At the SOGGA11 level, a neutral Ti-on-Zr antisite in HfZrTi2As2 (I4mm) (30-atom cell) shows a density of states within about 0.4 eV of the Fermi energy of 0.603 states/eV per atom.

At the PBEsol level, F on the C site (FC) in MAX-phase Mo2GaC (1/8 substitution) shows a density of states within about 0.4 eV of the Fermi energy of 0.602 states/eV per atom.

According to HSEsol+SOC, B5PAs2Sb2 (Imm2) has a calculated largest eigenvalue gap in the neighborhood of the Fermi level of 0.866 eV and a calculated occupied-unoccupied gap of 0.866 eV.

According to r²SCAN, ordered In0.5Ga0.5P0.25As0.75 (Pm, no. 6) has a lattice parameter along the a axis of 7.176 Å, a unit cell dimension b of 4.108 Å and a c-axis lattice parameter of 13.68 Å.

At the PBEsol level, TiMnPd6Zn8 (I4/mmm, no. 139) (remark: doubtful) shows a density of states within about 0.4 eV of the Fermi energy of 0.446 states/eV per atom, a spin polarization P close to the Fermi level of -7.41 %, a largest local spin magnetic moment μ_spin of 3.172 μB and a mixing energy relative to MnPd3Zn4 and TiPd3Zn4 in the P4/mmm structure of 2.826 meV atom⁻¹.

According to r²SCAN, Pd7Au3 (C2/m) has an atomic volume of 15.7 Å³ per atom.

At the r²SCAN level, the MoRhCo2 (11-20) surface (P3m1, no. 156) (6.6 Å thick) shows a work function of 4.22 eV.

At the optB88-vdW level, the (010) surface of WPt5 (Cmmm) (5.9 Å film) (remark: doubtful: it includes the strain energy of another functional's geometry) shows a specific surface energy of 1.96 J m-2.

At the rMS-RPBEl level, a neutral C interstitial (C_i) in ordered Sc7Hf0.5Ti0.5 (Amm2, no. 38) (32 atoms/cell) shows a density of states within about 0.4 eV of the Fermi energy of 1.520 states/eV per atom.

At the HLE17 level, a (100) thin film of K2MgGeSe4 (around 12 Å in thickness, indices relative to the ordered structure's axes, outermost Se exchanged for Te) shows an IP of 6.88 eV.

At the PBEsol level, Sn on the Si site (SnSi) (site 2 of 2) in WTiSi2C4 (P3m1, no. 156) (doped with 5.56% tin) (remark: doubtful: the cells may differ in a second way, such as a distortion that only some of them made, so their differences needn't come from the stated change) shows a density of states within about 0.4 eV of the Fermi energy of 0.251 states/eV per atom.

At the r²SCAN level, ScAl3Se4Te2 (C2, no. 5) shows a calculated energy band gap of 0.88 eV.

According to SCAN+rVV10, Mg2Cd4Hg2AsTe7 (P1, no. 1) (two solute atoms near each other) (remark: doubtful: it includes the strain energy of another functional's geometry) has an E_int of the pair (< 0 for attraction) of -0.026 eV.

At the r²SCAN level, Ga3Al3P5Sb (P3m1, no. 156) shows a calculated occupied-unoccupied gap of 0.116 eV.

At the PET-MAD-S 1.6 (machine-learned potential) level, In2Ga3AlSb6 (P-4m2, no. 115) shows a C44 of 32.39 GPa, a ν_VRH of 0.272 and an estimated Vickers hardness (empirical correlation) of 3.734 GPa.

At the PBEsol level, a neutral Si-on-Pd antisite (3-fold site) in Ru3PtPd2Si3 (Pm) (36-atom cell) (remark: doubtful: the cell, or its vacuum, may be too small for this result) shows a density of states within about 0.4 eV of the Fermi energy of 0.656 states/eV per atom.

According to PBEsol, a (110) thin film of W5As4 (approx. thickness 14 Å, Bi instead of the outermost As) has a density of states within about 0.2 eV of the Fermi energy of 0.562 states/eV per atom.

At the r2SCAN+rVV10 level, a neutral Sn vacancy in La4CoSnBi (P21/m) (28-atom cell, from the pure elements) shows an energy of formation of 3.34 eV.

At the r²SCAN level, the Zr6C2N (0 0 1) surface (P42/mnm, no. 136) (10.0 Å thick) shows a work function of 3.05 eV.

At the SOGGA level, the (100) surface of CaRh2GaSi (P4/nmm) (8.2 Å film) shows a density of states within about 0.2 eV of the Fermi energy of 0.424 states/eV per atom.

According to PET-OMat-S (machine-learned potential), the CoAl3 (0001) surface (P63/mmc, no. 194) (7.5 Å thick) has a specific surface energy of 1.31 J m-2.

According to r²SCAN, Mg on the Hf site (MgHf) (15-fold site) in Hf3AlN (Cmcm, no. 63) (1/18 substitution) has a ΔE_sub of 1.68 eV.

According to HSE06, a neutral F monovacancy (VF) (next to 2 Mg) in weberite (Na2MgAlF7) (44 atoms/cell) has a calculated largest eigenvalue gap in the neighborhood of the Fermi level of 6.585 eV, a calculated occupied-unoccupied gap of 1.423 eV, a net spin magnetization integrated over the cell of 1 μB and a largest local spin magnetic moment μ_spin of 0.027 μB.

According to RS-DDH+SOC, Si on the Sn site (SiSn) in SrSnGeO5 (C2/c, no. 15) (1/4 substitution) has a calculated largest eigenvalue gap in the neighborhood of the Fermi level of 5.369 eV and a calculated occupied-unoccupied gap of 5.369 eV.

At the HSE12 level, Bi on the Ti site (BiTi) in ordered Zr0.75Ti0.25O2 (P-43m, no. 215) (1/4 substitution) shows a calculated largest eigenvalue gap in the neighborhood of the Fermi level of 2.194 eV, a calculated occupied-unoccupied gap of 1.705 eV, a net spin magnetization integrated over the cell of 1 μB and a largest local spin magnetic moment μ_spin of 0.174 μB.

At the r²SCAN level, a neutral C monovacancy (VC) (site 1 of 2) in Hf4Ti2Al3C3 (C2/c, no. 15) (24 atoms/cell) shows a density of states within about 0.4 eV of the Fermi energy of 0.427 states/eV per atom.

According to LDA, Mg on the Sn site (MgSn) in Ca3Al4Sn2 (P31m, no. 157) (1/6 substitution) has a density of states within about 0.4 eV of the Fermi energy of 0.390 states/eV per atom.

At the HSE06 level, the Ca2RhAl3 (10-10) surface (P63/mmc, no. 194) (9.6 Å thick) (remark: doubtful: it includes the strain energy of another functional's geometry) shows a specific surface energy of 0.93 J m-2.

According to r2SCAN+rVV10, the PtNi2B (0 1 0) surface (Cmcm, no. 63) (8.3 Å thick) has a density of states within about 0.2 eV of the Fermi energy of 0.649 states/eV per atom.

At the PBEsol level, the (100) surface of V8Ir (I4/mmm) (4.4 Å film) shows a specific surface energy of 3.31 J m-2.

At the r2SCAN+D4 level, the Ba2Sr2P2O (1 0 0) surface (I4/mmm, no. 139) (9.6 Å thick) shows an electron affinity (EA) of 1.31 eV.

At the r²SCAN level, the TiAu3Zn3 (0001) surface (R-3, no. 148) (12.0 Å thick) shows a density of states within about 0.2 eV of the Fermi energy of 0.374 states/eV per atom, a spin polarization P close to the Fermi level of 23.93 % and a largest local spin magnetic moment μ_spin of 1.067 μB.